Calculated properties

## Ba<sub>5</sub>CrN<sub>5</sub> (C2/m, No. 12)
r2SCAN meta-GGA results
unit cell dimension a: 10.59 Å
cell parameter along the b axis: 11.73 Å
unit cell dimension c: 9.460 Å

## NpB2C (R-3m), S substituting for B, 1 in 12
DFT (PBEsol) results
unit cell dimension a: 6.580 Å
unit cell dimension c: 10.53 Å
mean shortest interatomic distance from the doping site: 1.652 Å
change in average atomic volume: 2.821 %

## hexagonal molybdenum disilicide, tin-on-silicon substitution, 2.78% Sn-doped
r2SCAN meta-GGA results
unit cell dimension a: 4.608 Å
unit cell dimension c: 6.605 Å
⟨d⟩ from the doped site to its 10 NNs: 2.701 Å
change in average atomic volume: 1.431 %

## Cu3Au-type PdCu<sub>3</sub>, indium-on-copper substitution, on 1 of 24 sublattice sites
r2SCAN meta-GGA results
unit cell dimension a: 3.698 Å
⟨d⟩ from the doped site to its 12 NNs: 2.686 Å
change in average atomic volume: 2.116 %

## CaCuSn (Pnma, No. 62)
r2SCAN meta-GGA results
unit cell dimension a: 7.402 Å
cell parameter along the b axis: 4.557 Å
unit cell dimension c: 7.834 Å

## Ba<sub>4</sub>Mg<sub>3</sub> (I4/mmm, No. 139)
DFT (PBEsol) results
unit cell dimension a: 4.210 Å
unit cell dimension c: 33.63 Å
density ρ: 3.467 g/cc
mean nearest-neighbor separation: 3.541 Å
shortest interatomic distance d<sub>min</sub>: 3.295 Å

## Ga<sub>2</sub>AlBP<sub>4</sub> (P3m1, No. 156)
r2SCAN meta-GGA results
unit cell dimension a: 3.693 Å
unit cell dimension c: 12.33 Å

## Ba<sub>2</sub>V<sub>3</sub>O<sub>9</sub> (P2<sub>1</sub>, No. 4), strontium-on-barium substitution (10-fold site), on 1 of 4 sublattice sites
r2SCAN meta-GGA results
unit cell dimension a: 8.226 Å
cell parameter along the b axis: 5.891 Å
unit cell dimension c: 9.216 Å
⟨d⟩ from the doped site to its 10 NNs: 2.795 Å
change in average atomic volume: -2.223 %

## Y<sub>3</sub>GaN (Pm-3m, No. 221)
r2SCAN meta-GGA results
unit cell dimension a: 4.736 Å

## wolframite-type gallium tantalate, carbon-on-oxygen substitution (next to 2 Ga and 1 Ta), 3.12% C-doped
HSE06 hybrid DFT results
unit cell dimension a: 4.573 Å
cell parameter along the b axis: 5.644 Å
unit cell dimension c: 4.990 Å
⟨d⟩ from the doped site to its 3 NNs: 1.844 Å
change in average atomic volume: 1.283 %

## In<sub>3</sub>P<sub>2</sub>Sb (I-4m2, No. 119)
r2SCAN meta-GGA results
unit cell dimension a: 4.328 Å
unit cell dimension c: 18.36 Å
density ρ: 5.100 g/cc
mean nearest-neighbor separation: 2.622 Å
average distance between Sb and its 4 nearest neighbours: 2.778 Å

## Pt7AlGe2 (I4/mmm), Sb substituting for Ge, 1 in 6
r2SCAN meta-GGA results
unit cell dimension a: 3.971 Å
unit cell dimension c: 20.50 Å
⟨d⟩ from the doped site to its 8 NNs: 2.664 Å
change in average atomic volume: 1.986 %